Compound, Space group, Theory, Remark, ΔH_f [eV atom⁻¹], expt.
trigonal Ti3NbS8, P-3m1, rev-vdW-DF2, -, -1.40, -
ZnN6, C2, r²SCAN+D3(BJ)-ATM, doubtful: it includes the strain energy of another functional's geometry, 0.37, ZnN6 (phase not stated): formation enthalpy = 52 kcal/mol (298.15 K)
Ba7CaPb16, Pm, HSE06, -, -0.52, -
tetragonal La2AgCu, P4/mmm, PET-OMAD-S (machine-learned potential), -, -0.28, -
monoclinic MoReS3Se, P2/m, r²SCAN+D3(BJ), -, -0.69, -
monoclinic Y3Sc7, C2/m, r2SCAN, -, 0.08, -
beta-V2O5, P21/m, r²SCAN+D3(BJ), -, -2.47, V2O5 (Pmmn): formation enthalpy = -1558 kJ/mol (298 K)
monoclinic CuAgAu2Ga4O8, C2/m, HSE06, -, -1.28, -
cubic Li2CaGe, Fm-3m, PBEsol, -, -0.44, -
orthorhombic HfRhSi, Pnma, HSE06, doubtful: it includes the strain energy of another functional's geometry, -1.24, -
Zn5S2SeTe2, R3m, PET-OMAD-S+D3(BJ) (machine-learned potential), -, -0.54, -
orthorhombic Ti5In, Amm2, PBEsol, -, -0.06, -